Calculated properties

At the r²SCAN level, Ti3Ta2C4(31-2) (C2/m) (remark: on (31−2), O next to Ta and Ti, H to C) shows an energy of H2O's fragments side by side in r2SCAN of -1.51 eV.
At the PBEsol level, YCoAl2 (Cmcm) (compare: mixture) shows a band gap in PBEsol of 0.00 eV.
At the r2SCAN+rVV10 level, ZnNiTe3O8 (C2) shows a net moment of 0.00 μB/atom.
According to r²SCAN, Ge2ON2 (Cmc21) has a bulk modulus of 85 GPa.
According to r²SCAN, Sc3RhC4 (C2/m) has a calculated band gap of 0.00 eV.
At the r²SCAN level, PtGe2(101) (Pnnm) shows an adsorption energy of CO by r2SCAN of -1.211 eV.
According to r2SCAN+rVV10, ScIn2Te4 (R-3m) has a shear modulus of 8 GPa and a Young's modulus of 23 GPa.
At the r2SCAN+rVV10 level, BaSb2S4 (P21/c) shows a shear modulus of 18 GPa and a Young's modulus of 45 GPa.